Computed values

r2SCAN predicts that Cr5CsSe8 (C2/m) (pressure: 2 GPa) has an average volume per atom of 22 Å^3/atom.